First-principles data

4H-SiC (P63mc), B on Si's site next to Mg on Si's site, on the quasi-cubic site of Si and the quasi-cubic site of Si, net spin 3 μB at charge 0 and 2 μB at charge -1, in a metastable form at charge -1 by HISS (remark: the spin is unsure; the carrier changes its orbital on the way; such barriers missed their lab check, and real ones can be far lower) → classical barrier to hole trapping by the defect in charge state -1, from configuration-coordinate curves 0.23 eV, Marcus barrier height for hole trapping at the defect with charge -1 0.16 eV
amorphous multicomponent oxide with In, Ga and Zn cations in a mole ratio of 2:1:1, Zn atom (bonded to 5 O; 2.67 Å from the defect) at an O vacancy holding one H (charge -1; as H on metal; the missing O was bonded to 2 In and 1 Ga; nearest metals In at 2.0 Å, In at 2.1 Å, Ga at 2.1 Å, Zn at 2.7 Å and Zn at 3.2 Å) by r2SCAN (remark: such values missed their lab check; a learned potential made the glass; it may ionize in a larger cell; metals trap two of the electrons, and in HSE06 such forms are almost never as stable as charge +1) → ⁶⁷Zn NQCC (C_Q) -3.3 MHz, electric field gradient asymmetry parameter 0.75
orthorhombic NiGe (nickel germanide) (Pnma, No. 62), MnP structure with b < a < c, under uniaxial tensile stress in the [100] direction by r2SCAN → E$_{strain}$ at tensile strain ε = 15% 71.8 meV/atom, E$_{strain}$ at tensile strain ε = 17.5% 93.4 meV/atom, E$_{strain}$ at tensile strain ε = 20% 117.1 meV/atom, E$_{strain}$ at tensile strain ε = 22.5% 141.7 meV/atom, E$_{strain}$ at tensile strain ε = 24% 157.1 meV/atom, E$_{strain}$ at tensile strain ε = 25% 166.7 meV/atom
α-quartz germanium dioxide, Hf on the Ge site complexed with P on the Ge site, charge +1, C1 symmetry, local vibrational mode: the 5th highest of 9, in a phonon gap by r2SCAN → mode kinetic energy fraction on the defect P 0.27, squared amplitude of the normalised mass-weighted eigenvector on one O atom at a distance of 1.53 Å from the defect P 0.22, squared amplitude of the normalised mass-weighted eigenvector on one O atom at a distance of 1.52 Å from the defect P 0.17, fraction of the mode's kinetic energy on an O atom 1.55 Å from the defect's P (larger fraction of 2 such atoms) 0.14, KE(O)/KE(mode) for O at 1.55 Å from defect P (lower ratio of 2 such atoms) 0.09, kinetic energy fraction of the mode localized on a Ge atom near the defect 0.02
α-alumina, Ga on the Al site complexed with Zr on the Al site, charge 0, spin 1/2, about C1 symmetry, nucleus: Al with 6 O at 1.80 to 2.00 Å, 3.25 Å from the atom with the most spin by HSE06 (remark: this charge is never the stable one; the isotropic part lacks core polarization) → smallest-magnitude principal value of the ²⁷Al hyperfine tensor 13.6 MHz, intermediate-magnitude principal value of the ²⁷Al hyperfine tensor 14.6 MHz, ²⁷Al principal hyperfine constant A$_{ii}$ (largest in magnitude) 16.5 MHz
Rh (111) surface, no adsorbates, etch step CCl4(g) → CCl3 (on 2 Rh) + Cl (on 3 Rh), where the CCl3 is held only through its Cl, with no bond from its C to the surface (CCl4 breaking its C-Cl bond), surface unit cell of 0.99 nm² by r²SCAN+rVV10 (remark: a far lower form of the product probably exists; r2SCAN+rVV10's magnetism here may be an artefact) → ΔE$_{ZPE}$ for the reaction, from isolated reactants to product -0.02 eV
Sb substituted at the Ru position in non-crystalline Ru$_{70}$Ta$_{30}$, site-averaged by RPBE on r²SCAN geometries (remark: the same calculation in r2SCAN missed its lab check; a learned potential made the glass; only 2 sites gave a value; sites were chosen for an easy hop of the host's atom) → vacancy-assisted diffusion activation energy measured from the Ru self-diffusion value (difference of migration barriers, less the binding to the vacancy) -0.91 eV
monolayer Ga$_{2}$Te$_{3}$ in the α-In$_{2}$Se$_{3}$ structure, in a form with one fourfold metal, as in the polar form, but sheared, on its own relaxed lattice by r2SCAN (remark: not checked against measurements; the gap closes away from the polar form, so it's sensitive to the k-mesh; the polar form is unstable) → energy difference ΔE with respect to the polar phase -5.16 meV per 5-atom cell